Formula  Space group  Case  Functional  Result
Sc2Ti2O7  Fd-3m  at 4 GPa  OFR2  volume per atom 10.4 Å^3/atom
LaCoAl6  P4/mmm  -  r2SCAN+rVV10  density of states within about 0.2 eV of the Fermi energy 0.394 states/eV per atom
FeCoPtNi  P2/m  -  PET-OMat-S (machine-learned potential)  G_Hill 89.61 GPa; E_Hill 232.9 GPa; Poisson's ratio (Voigt–Reuss–Hill average) 0.299; longitudinal sound velocity vl (polycrystalline) 5.050 km/s; aggregate shear-wave velocity VS 2.703 km/s; elastic Debye temperature θD 387.5 K
BaGa6  Cmcm  -  PET-OMAD-S (machine-learned potential)  bulk modulus 50 GPa
PtCoNi6  Pmm2  -  PBEsol  density of states within about 0.2 eV of the Fermi energy 1.495 states/eV per atom; near-EF spin polarization -75.00 %; largest local magnetic moment (spin contribution) 1.847 Bohr magnetons
C6H12Se2  P-1  -  HSE06+D3(BJ)  calculated energy gap 2.72 eV
FeIr8  I4/mmm  +3% biaxial strain in the (001) plane  HSE06  magnetization M 0.13 μB/atom
CsNbN2  Fd-3m  -  r2SCAN0  calculated direct gap Eg,dir 3.563 eV; median of the energy distribution of optical transitions 6.854 eV